compound & space group & system & method & mean atomic volume [Å^3/atom] \\
\hline
WAl8 & I4/mmm & +2% biaxial strain in the (001) plane & r2SCAN & 15.9 \\